Calculated properties

CoNiSi4 in P4/mmm (+0.75% uniaxial strain along [100]) was studied in GFN1-xTB (tight binding), where its E_strain equals 0.258 meV atom⁻¹ and its uniaxial tensile stress (negative in compression) equals 0.871 GPa.
Al6CoIr5 in #65 (under uniaxial strain of +2% in the [100] direction) was studied in PET-OMat-S (machine-learned potential), where its E_strain equals 4.639 meV atom⁻¹ and its uniaxial tensile stress (negative in compression) equals 5.537 GPa.
PbFCl-type yttrium oxychloride ((001) biaxial strain, ε = +1.5%) was studied in MACE-MPA-0 (machine-learned potential), where its E_strain equals 2.423 meV atom⁻¹ and its average in-plane stress (tensile positive) equals 1.498 GPa.
PbSnSi6 in #160 ((0001) biaxial strain, ε = -0.5%) was studied in PBE, where its E_strain equals 0.615 meV atom⁻¹ and its average in-plane stress (tensile positive) equals -0.755 GPa.
Within revTPSS, t-hafnium oxide (under uniaxial strain of +2% in the [001] direction) is found to have an E_strain of 3.855 meV atom⁻¹ and a uniaxial tensile stress (negative in compression) of 5.792 GPa.
Within GFN1-xTB (tight binding), InGaPAs in P3m1 (+2% biaxial strain in the (0001) plane) is found to have an E_strain of 7.208 meV atom⁻¹ and an average in-plane stress (tensile positive) of 2.286 GPa.
hcp zinc (ε_biax = +2.25% in the (11-20) plane, all other strains zero) was studied in SevenNet-l3i5 (machine-learned potential), where its E_strain equals 5.903 meV atom⁻¹ and its average in-plane stress (tensile positive) equals 2.526 GPa.
Within PET-OMat-S+D3(BJ) (machine-learned potential), Sr2ZrTiO6 in Fm-3m (-2% biaxial strain in the (111) plane) is found to have an E_strain of 10.02 meV atom⁻¹ and an average in-plane stress (tensile positive) of -6.218 GPa.
HfZrTiN3 in Imm2 (+1.5% uniaxial strain along [100], other dimensions held) was studied in SevenNet-l3i5 (machine-learned potential), where its E_strain equals 3.080 meV atom⁻¹ and its uniaxial tensile stress (negative in compression) equals 5.782 GPa.
Within MACE-MPA-0 (machine-learned potential), CoMg3F8 in #65 ((100) biaxial strain, ε = +1%) is found to have an E_strain of 1.634 meV atom⁻¹ and an average in-plane stress (tensile positive) of 2.208 GPa.
Within rev-vdW-DF2, ordered Sn0.25Ge0.75Se in #6 (under uniaxial strain of -2% in the [100] direction) is found to have an E_strain of 0.821 meV atom⁻¹ and a uniaxial tensile stress (negative in compression) of -0.484 GPa.
Zn2SnGeO6 in R3 (-1% biaxial strain in the (0001) plane) was studied in PET-OMAD-S (machine-learned potential), where its E_strain equals 2.565 meV atom⁻¹ and its average in-plane stress (tensile positive) equals -3.862 GPa.
Within SevenNet-0 (machine-learned potential), an isolated sheet of InSe (indium monoselenide) (+1.6% in-plane uniaxial strain perpendicular to the shortest lattice vector, other dimensions fixed) is found to have an E_strain of 1.147 meV atom⁻¹ and a uniaxial stress (tension positive) of 0.651 N/m.
Within PET-OMat-S+D3(BJ) (machine-learned potential), Sc3Y2N5 in #166 ((0001) biaxial strain, ε = +0.5%) is found to have an E_strain of 0.780 meV atom⁻¹ and an average in-plane stress (tensile positive) of 2.014 GPa.
Na3CuO2 in Ibam (-2.4% biaxial strain in the (001) plane, other dimensions held) was studied in PBEsol, where its E_strain equals 8.456 meV atom⁻¹ and its average in-plane stress (tensile positive) equals -3.920 GPa.
Within PET-OMat-S (machine-learned potential), Co3Pt2Fe3 in #115 ((001) biaxial strain, ε = -1%) is found to have an E_strain of 1.832 meV atom⁻¹ and an average in-plane stress (tensile positive) of -2.398 GPa.